formula & space group & method & cell volume per atom [Å³/atom] \\
\hline
CsIF$_{6}$ & R$\bar{3}$, rhombohedral & vdW-DF3-opt2 & 18.4 \\